Crystal, Symmetry, Case, Method, Remark, Result
Zr3N2, Immm, "(010) surface, 9.0 Å film", GGA-PBEsol, -, DOS within ~0.2 eV of EF 0.392 states/eV per atom
(11-20) Au2AgCuIn surface, R3m, t_film = 8.9 Å, optPBE-vdW, doubtful, DOS within ~0.2 eV of EF 0.350 states/eV per atom
Rb3As2, C2/c, -, r²SCAN, -, DOS within ~0.2 eV of EF 1.116 states/eV per atom
(1 1 0) Hf3SiN surface, Cmcm, t_film = 6.4 Å, r²SCAN, -, DOS within ~0.2 eV of EF 0.669 states/eV per atom
(0 0 1) FeB-type LaSi surface, Pnma, t_film = 12.0 Å, r²SCAN, -, DOS within ~0.2 eV of EF 0.826 states/eV per atom
Ba2RhNi, R3m, "(11-20) surface, 4.2 Å film", BEEF-vdW, -, DOS within ~0.2 eV of EF 1.034 states/eV per atom; spin polarization ratio near the Fermi energy -47.64 %; maximum atom-resolved spin moment 0.433 μ_B
Ba6Pt2Au, P-31m, -, WC, -, DOS within ~0.2 eV of EF 0.562 states/eV per atom
B2 ErZn, Pm-3m, "(110) surface, 7.4 Å film", GGA-PBEsol, doubtful, DOS within ~0.2 eV of EF 3.570 states/eV per atom
(11-20) Ta2TiSiC4 surface, P3m1, t_film = 6.5 Å, HISS, -, DOS within ~0.2 eV of EF 0.228 states/eV per atom
NiAu5Cu6, Cmmm, "(010) surface, 5.8 Å film", r2SCAN+rVV10, doubtful, DOS within ~0.2 eV of EF 0.369 states/eV per atom
TaH2, -, "(111) film, about 10 Å thick, with N for the outermost H", HSE, "doubtful: the average over energy may be far from the value at the Fermi level itself, and can even change the other way", DOS within ~0.2 eV of EF 0.355 states/eV per atom
Co2AgCu, R3m, "(11-20) surface, 7.8 Å film", TM, -, DOS within ~0.2 eV of EF 0.685 states/eV per atom; spin polarization ratio near the Fermi energy -47.21 %; maximum atom-resolved spin moment 1.950 μ_B